First-principles data

When the reaction CHC(CH)N* → CHCCH* + N* on Si-terminated CoSi2(111) precovered with 16.1 Si per nm² (1.12 nm² cell) is calculated with harmonic transition-state theory on r2SCAN+rVV10//rev-vdW-DF2 (remark: the same calculation in rev-vdW-DF2 missed its lab check on clean surfaces' barriers; the surface itself rearranges; the products may have a lower form, or attract), the log10 of the backward rate constant in s⁻¹ (300 °C, per site at unit coverages) is 1.6.
We ran rev-vdW-DF2 on subsurface interstitial C under the Al/Co-terminated CoAl(110) surface (1.5 C atoms/nm², most stable site 2.15 to 4.3 Å deep) (remark: a whole plane shifted sideways, so it may depend on the slab's size) and found that its largest displacement of a host atom is 0.67 Å and its strain energy of the host lattice is 1.74 eV.
When Ti2Rh (I4/mmm) ((110) single crystal, in-plane transport perpendicular to [1-10], fully diffuse surface scattering (p = 0)) is calculated with r2SCAN + a Boltzmann size-effect model (remark: not checked against measurements; its bulk resistivity comes from a calculation that missed its lab check), the square-wire resistivity at 295 K (5 nm wide) is 72.5 μΩ cm, the square-wire resistivity at 295 K (10 nm wide) is 43.4 μΩ cm and the square-wire resistivity at 295 K (20 nm wide) is 28.6 μΩ cm.
When the aqueous cleavage of the Si-O bond of Si(CH3)(OH)2-OSiH3 (a cluster model of a low-k organosilicate) by HF2⁻ (3 further explicit waters, etchant at 1 mol/L, associative path) is calculated with r2SCAN-D4/SMD//B3LYP-D4 (remark: this method missed its lab check), the Gibbs energy of the reactant complex relative to the separated reactants (25 °C) is 4.2 kJ/mol, the Gibbs energy of the first transition state relative to the separated reactants (Si-F forms and H transfer, 25 °C) is 48.7 kJ/mol, the Gibbs energy of the intermediate relative to the separated reactants (adduct, 25 °C) is 42.3 kJ/mol, the Gibbs energy of the second transition state relative to the separated reactants (Si-O breaks and H transfer, 25 °C) is 44.7 kJ/mol and the Gibbs energy of the product complex relative to the separated reactants (25 °C) is -0.4 kJ/mol.
When AlHCl2 on Al-terminated γ-TiAl(110) is calculated with optB88-vdW//rev-vdW-DF2 (remark: the same calculation in rev-vdW-DF2 missed its lab check), the adsorption energy (negative if bound) is -1.93 eV and the formation energy (against Al(s), HCl(g) and H2(g)) is -3.84 eV.
We ran HSE on an O vacancy in amorphous In-Zn oxide (In:Zn = 1:1) (162-atom sample no. 6, Fermi level at the conduction band minimum, against ½O2) (remark: a learned potential made the glass; not checked against measurements) and found that its formation energy at the most stable site (charge +2) is 1.90 eV and its formation energy at the most stable site (charge 0) is 2.32 eV.
We ran ωB97M-V//PBE0-D3(BJ) on the gas-phase reaction CuCp(SMe2) → CuCp + Me2S (remark: this method missed its lab check) and found that its bond dissociation enthalpy at 298 K is 150.7 kJ/mol, its Gibbs energy of reaction at 298 K and 1 bar is 109 kJ/mol, its Gibbs energy of reaction at 500 K and 1 bar is 78 kJ/mol and its Gibbs energy of reaction at 700 K and 1 bar is 47 kJ/mol.
When a bilayer of WSSe (S-W-Se from the bottom) on WSe2 sliding from AbA BcB to AbA CaC stacking (registry given bottom first, anions in caps, strained to a shared lattice constant a) is calculated with LDA (remark: not checked against measurements), the lattice constant is 3.220 Å, the change in the electrostatic potential step (vacuum above minus below) is 164.7 mV, the switchable 2D polarization (half the magnitude of the change in the vertical dipole per area) is 0.729 pC/m, the sliding barrier (out of AbA BcB stacking) is 23.97 meV per unit cell, the sliding barrier per area (out of AbA BcB stacking) is 2.670 meV/Å² and the sliding barrier (out of AbA CaC stacking) is 14.46 meV per unit cell.
When an In atom (bonded to 6 O; 3.95 Å from the defect) at an O vacancy holding one H (charge -1; as H on metal; the missing O was bonded to 3 In; nearest metals In at 1.4 Å, In at 1.9 Å, In at 2.3 Å, In at 3.1 Å and In at 3.8 Å) in amorphous In2O3 is calculated with r²SCAN (remark: such values missed their lab check, which had only other elements; a learned potential made the glass; metals trap two of the electrons, and in HSE06 such forms are almost never as stable as charge +1), the quadrupole coupling C_Q of ¹¹⁵In is 22 MHz and the field-gradient asymmetry η is 0.41.
We ran r2SCAN+rVV10 on wz-AlN:Li,Ta with 8.33% Li and 8.33% Ta as percentages of all cation sites (zero pressure, one Al40Li4Ta4N48 SQS, single-domain state) (remark: not checked against measurements) and found that its piezoelectric constant e33 is 2.20 C/m², its piezoelectric constant e31 is -0.65 C/m², its piezoelectric constant e15 is -0.25 C/m² and its piezoelectric constant e31,f of a clamped film is -1.64 C/m².
We ran ωB97M(2)//PBE0-D3(BJ) on the gas-phase reaction SiH3(NC4H8) → SiH3 + NC4H8 (NC4H8: pyrrolidino) (remark: not checked against measurements) and found that its bond dissociation enthalpy at 298 K is 375.2 kJ/mol.
We ran transition-state theory on ωB97M-V//r2SCAN+rVV10 on the reaction Zr-O-H* + HfCl4 → Zr-O-HfCl3* + HCl (next cycle's ligand exchange; following O-H* + ZrCl4 → O-ZrCl3* + HCl and then O-ZrCl3* + H2O → O-ZrCl2(OH)* + HCl and then O-ZrCl2(OH)* + H2O → O-ZrCl(OH)2* + HCl and then O-ZrCl(OH)2* + H2O → O-Zr(OH)3* + HCl; the grafted Zr is bonded to one O and one OH of the surface) on α-cristobalite SiO2(101) terminated by 4.9 non-geminal single silanol groups per nm² (periodic surface cell, 1.63 nm²) (remark: r2SCAN+rVV10 missed its lab check on barriers; a lower path may exist; the products lie above the transition state) and found that its log10 of the rate constant of crossing the barrier in s⁻¹ (from the adsorbed state, 100 °C) is -4.3, its log10 of the rate constant of crossing the barrier in s⁻¹ (from the adsorbed state, 200 °C) is -0.6, its log10 of the rate constant of crossing the barrier in s⁻¹ (from the adsorbed state, 300 °C) is 1.8 and its log10 of the rate constant of crossing the barrier in s⁻¹ (from the adsorbed state, 400 °C) is 3.4.
We ran CCSD(T)//PBE0-D3(BJ) on the gas-phase reaction Mo(C6H6)(CO)3 → Mo(CO)3 + C6H6 (remark: not checked against measurements) and found that its bond dissociation enthalpy at 298 K is 277.7 kJ/mol.
We ran r2SCAN ΔSCF on HSE06 geometries on a C atom (bonded to 4 Si at 1.87 to 1.91 Å; 4.9 Å from the defect's centre; 3.8 Å into the 4H-SiC from the interface at the Si face (0001) of 4H-SiC) at interstitial H (charge -1; 7.1 Å into the 4H-SiC from the interface at the C face (000-1) of 4H-SiC) in a stack of SiO2 (nitrided) on SiC (4H polytype, polar planes) (remark: atoms' shifts narrowly missed their lab check; one small model of the interface) and found that its core-level C 1s binding-energy shift (relative to the same atom without the defect) is -0.30 eV.
When Hf–Si vacancy pair in HfSi (Pnma) is calculated with r²SCAN (remark: this method missed its lab check on diffusion in compounds), the migration barrier (along b) is 1.85 eV and the activation energy of diffusion, formation plus migration (along b, stoichiometric crystal at 300 °C) is 5.68 eV.
We ran unimolecular rate theory on ωB97M-V//PBE0-D3(BJ) on gaseous WOI3 (10 Pa in N2 carrier gas at 100 Pa) (remark: this method missed its lab check on main-group rates) and found that its log10 of an upper bound on the total one-step unimolecular decomposition rate in s⁻¹ (100 °C) is -14.7, its log10 of an upper bound on the total one-step unimolecular decomposition rate in s⁻¹ (200 °C) is -8.7, its log10 of an upper bound on the total one-step unimolecular decomposition rate in s⁻¹ (300 °C) is -5.1, its log10 of an upper bound on the total one-step unimolecular decomposition rate in s⁻¹ (400 °C) is -2.5 and its temperature at which an upper bound on the total one-step unimolecular decomposition rate reaches 0.01 s⁻¹ is 430 °C.
When an SnS-type monolayer of GeSe (at -4% biaxial strain, relaxed from a polar start) is calculated with r2SCAN+rVV10 (remark: not checked against measurements), the lattice constant along the armchair axis is 4.431 Å, the lattice constant along the zigzag axis is 3.621 Å, the thickness between its outer atomic planes is 2.57 Å, the polar displacement of the metals along the armchair axis is 0.462 Å, the 2D stress along the armchair axis (positive if tensile) is -2.04 N/m and the 2D stress along the zigzag axis (positive if tensile) is -3.54 N/m.
We ran r2SCAN with HSE06 band edges on the point defect Si_{N} in ScAl7N8 (Cm) (chemically ordered alloy, 2a site, 4 Al neighbors, mean bond length 1.94 Å, elemental reservoirs) (remark: not checked against measurements) and found that its formation energy with Fermi level in mid gap is 7.45 eV and its most stable charge with Fermi level in mid gap is 0.00 e.
We ran LAK + Boltzmann transport on C54 TiSi2(001) roughened by a compact island of about half a monolayer of its own atoms (157 Å² surface cell, with a the shortest axis and c the longest) (remark: the same calculation in r2SCAN missed its lab check on pure metals; the bare face reconstructs in this cell) and found that its diffuseness 1 - p of electron scattering (share of drift momentum lost, 0 if specular) is 0.753, its added resistivity times thickness per surface of a thick film (averaged over current directions) is 12.32 μΩ cm nm, its added resistivity times thickness per surface of a thick film (current along [100]) is 13.33 μΩ cm nm and its added resistivity times thickness per surface of a thick film (current along [010]) is 11.29 μΩ cm nm.
When the gas-phase dissociation chd → C6H7 (SMILES [CH]1C=CC=CC1) + H (parent molecule: 1,3-cyclohexadiene) is calculated with B2GP-PLYP-D3(BJ)//ωB97X-D3(BJ) (remark: not checked against measurements; spin-contaminated), the bond dissociation energy at 0 K is 3.17 eV.
We ran r²SCAN on an O atom (bonded to 2 In and 1 Zn; to 2 In and 2 Zn without the defect; 2.30 Å from the defect) at an O vacancy holding one H (charge +1; as H on metal; the missing O was bonded to 3 In and 1 Zn; nearest metals Zn at 2.0 Å, In at 2.1 Å, In at 2.2 Å, In at 2.7 Å and Zn at 2.8 Å) in a-In-Zn-O (cation ratio In:Zn = 1:3) (remark: not checked against measurements; a learned potential made the glass; without the cell's charged background, about 0.2 eV higher per unit of positive charge; with the core hole its sign may differ) and found that its initial-state O 1s binding-energy shift (relative to its element's mean in the defect-free film) is 0.22 eV and its initial-state O 1s binding-energy shift (relative to the same atom without the defect) is 0.04 eV.
When the band of the skeletal bend at W bonded to five F and two O (mixed with the skeletal bend at Hf bonded to F and six O; the 3rd highest in wavenumber of 3 such; one mode per cell) at the reacting site after the step O-H* + WF6 → O-WF5* + HF on hydroxylated monoclinic HfO2(-111) with terminal and bridging OH densities of 2.3 and 2.3 nm⁻² respectively (supercell cross-section 1.3 nm²) is calculated with r2SCAN+rVV10 (remark: such values missed their lab check in r2SCAN+rVV10; the product may have lower forms; less sure, as it couples to atoms that were held), the harmonic wavenumber is 318 cm-1 and the harmonic wavenumber with D in place of H is 317 cm-1.
When the dissociation of TaHCl4 into TaHCl3 and Cl in the gas phase is calculated with B2GP-PLYP-D3(BJ)//ωB97X-D3(BJ) (remark: not checked against measurements), the bond dissociation energy at 0 K is 4.05 eV.
When vacancy-compensated Sc-doped Pca2₁ ZrO2, Sc on 6.25% of cation sites and vacancies on 1.56% of O sites (uniform cation-plane-crossing switching path through Pbcm (oxygen crosses), (111) film, ε_biax = 0%, one quasirandom Zr30Sc2O63 cell) is calculated with r2SCAN+rVV10 (remark: this method missed its lab check; real films switch at far lower fields), the intrinsic coercive field from the path's steepest slope (forward) is 15.1 MV/cm and the intrinsic coercive field from the path's steepest slope (backward) is 14.5 MV/cm.
When scandium on the ruthenium sublattice at the γus configuration for (0001) slip by 1/3[1-100] in Ru (P63/mmc) is calculated with r²SCAN, the Bader charge of Sc (on the site nearest the fault plane) is 1.52 e, the distance from Sc to its nearest atom (on the site nearest the fault plane) is 2.671 Å, the Bader charge of Sc (far from the fault) is 1.49 e, the distance from Sc to its nearest atom (far from the fault) is 2.704 Å and the relaxation volume (far from the fault) is 4.8 Å³.
When the vapor-phase oxidative addition (OA) step RhCl(PF3) + HI → RhHClI(PF3) is calculated with collision theory for hard spheres 5 Å across (remark: not checked against measurements; no saddle was found, and the real rate may be far lower; needs a change of spin, so may be far slower; may be far slower at low pressure), the log10 of an upper bound on the rate constant in cm³ molecule⁻¹ s⁻¹ (100 °C, singlet path, high-pressure limit) is -9.6, the log10 of an upper bound on the rate constant in cm³ molecule⁻¹ s⁻¹ (200 °C, singlet path, high-pressure limit) is -9.6, the log10 of an upper bound on the rate constant in cm³ molecule⁻¹ s⁻¹ (300 °C, singlet path, high-pressure limit) is -9.5 and the log10 of an upper bound on the rate constant in cm³ molecule⁻¹ s⁻¹ (400 °C, singlet path, high-pressure limit) is -9.5.
We ran harmonic transition-state theory on r2SCAN+rVV10//rev-vdW-DF2 on the step in which adsorbed Ti(NH)I2 and adsorbed H react to give adsorbed Ti(NH)I and adsorbed HI on N/Ti-terminated TiN(100) (remark: the same calculation in rev-vdW-DF2 missed its lab check on barriers; only an estimate, as no saddle converged) and found that its log10 of the forward rate constant in s⁻¹ (200 °C, per site at unit coverages) is -10.6, its log10 of the forward rate constant in s⁻¹ (300 °C, per site at unit coverages) is -6.2, its log10 of the forward rate constant in s⁻¹ (400 °C, per site at unit coverages) is -3.1 and its log10 of the backward rate constant in s⁻¹ (300 °C, per site at unit coverages) is 13.1.
We ran r²SCAN on O_{i} migration in Ni2Al3 (P-3m1) (at the energy maximum along the (001) in-plane migration path, 2 Al and 1 Ni around O) (remark: rough, from a coarse k-mesh) and found that its relaxation volume is 8.1 Å³.
When AlCl3/hydroxylated wz-ZnO(0001) with a bridging OH coverage of 5.6 nm⁻² (non-dissociative adsorption, θ = 0.92 nm⁻²) is calculated with RPBE-D3//r2SCAN+rVV10 (remark: not checked against measurements; partly dissociated, with a bond stretched by over 18%; the slab has an unscreened polarization field; counts from the monomer, though the vapour can be largely dimers; at best metastable, as a reacted form is lower in r2SCAN+rVV10; a bond of the surface opens), the adsorption energy (negative if bound) is -3.50 eV.
When the surface reaction SiI2CH2CHCH2_ads → CH2CHCH2_ads + SiI2_ads on NiSi2(111), Si termination is calculated with rev-vdW-DF2 (remark: this method missed its lab check; a reactant or product has no intact minimum; further bonds break past the saddle), the activation barrier from the adsorbed reactant is 0.97 eV.
We ran ωB97M-V//ωB97X-D3(BJ) on gaseous IrH(CO)2 (name: dicarbonylhydridoiridium) and found that its Ir 5d share of the orbital emptied by vertical ionization is 75 %, its Ir 6s share of the orbital emptied by vertical ionization is 18 % and its root-mean-square radius of the orbital emptied by vertical ionization is 1.3 Å.
We ran r2SCAN + transition-state theory on H interstitial in amorphous In-Ga-Zn-O (In:Ga:Zn = 2:3:1) (174-atom cell, configuration 8) (remark: a learned potential made the glass; the activation energy is too high, to judge by measurements) and found that its log10 of the defect's diffusivity in cm²/s (at 300 °C, Fermi level at the conduction band minimum, with trapping at charge -1) is -12.2 and its log10 of the defect's diffusivity in cm²/s (at 400 °C, Fermi level at the conduction band minimum, with trapping at charge -1) is -10.6.